First-principles data

Q: What does G0W0 with the Bethe-Salpeter equation (from r2SCAN) give for Rb2Pb2Ti2O7 [No. 164]?
A: The energy of the lowest direct exciton by G0W0 and the Bethe-Salpeter equation is 4.56 eV and the calculated binding energy of the exciton that the optical gap counts is 0.76 eV.

Q: What does G0W0 with the Bethe-Salpeter equation (from r2SCAN) give for Rb2Si4O9 [No. 176]?
A: The energy of the lowest direct exciton by G0W0 and the Bethe-Salpeter equation is 7.85 eV and the calculated binding energy of the exciton that the optical gap counts is 0.81 eV.

Task: estimate the G0W0 with the Bethe-Salpeter equation (from r2SCAN) result for Ca2Ti3O8 [No. 12].
Answer: energy of the lowest direct exciton by G0W0 and the Bethe-Salpeter equation 4.21 eV and calculated binding energy of the exciton that the optical gap counts 0.86 eV

Q: What does G0W0 with the Bethe-Salpeter equation (from r2SCAN) give for PbMg31Zn8O40 [No. 87]?
A: The energy of the lowest direct exciton by G0W0 and the Bethe-Salpeter equation is 3.92 eV and the calculated binding energy of the exciton that the optical gap counts is 0.40 eV.

Task: estimate the G0W0 with the Bethe-Salpeter equation (from r2SCAN) result for Ca4H5(NH)(NH2) [Cm].
Answer: energy of the lowest direct exciton by G0W0 and the Bethe-Salpeter equation 4.10 eV and calculated binding energy of the exciton that the optical gap counts 0.86 eV

Task: estimate the G0W0 with the Wannier-Mott model (from r2SCAN) result for 15R-SiC (remark: with the binding by the Wannier-Mott model).
Answer: energy of the lowest direct exciton by G0W0 and the Bethe-Salpeter equation 4.55 eV

Task: estimate the G0W0 with the Bethe-Salpeter equation (from r2SCAN) result for AgVWO6 [No. 2].
Answer: energy of the lowest direct exciton by G0W0 and the Bethe-Salpeter equation 2.18 eV

Task: estimate the G0W0 with the Bethe-Salpeter equation (from r2SCAN) result for CaHgMo2O8 [No. 82].
Answer: energy of the lowest direct exciton by G0W0 and the Bethe-Salpeter equation 3.25 eV and calculated binding energy of the exciton that the optical gap counts 0.43 eV

Task: estimate the G0W0 with the Wannier-Mott model (from r2SCAN) result for chalcopyrite-type ZnGeP2 (remark: with the binding by the Wannier-Mott model).
Answer: energy of the lowest direct exciton by G0W0 and the Bethe-Salpeter equation 2.08 eV

Q: What does G0W0 with the Bethe-Salpeter equation (from r2SCAN) give for InPS4 [No. 82]?
A: The energy of the lowest direct exciton by G0W0 and the Bethe-Salpeter equation is 3.79 eV and the calculated binding energy of the exciton that the optical gap counts is 0.29 eV.

Task: estimate the G0W0 with the Bethe-Salpeter equation (from r2SCAN) result for AgHgVO4 [Imma].
Answer: energy of the lowest direct exciton by G0W0 and the Bethe-Salpeter equation 2.30 eV

Q: What does G0W0 with the Wannier-Mott model (from r2SCAN) give for C4H2BN [No. 160] (remark: with the binding by the Wannier-Mott model)?
A: The energy of the lowest direct exciton by G0W0 and the Bethe-Salpeter equation is 5.19 eV.